[AM05] BaSrMn2F12 (R-3m) (remark: doubtful: it includes the strain energy of another functional's geometry): alloy formation enthalpy from the R-3m parent compounds SrMnF6 and BaMnF6 = 0.306 meV per atom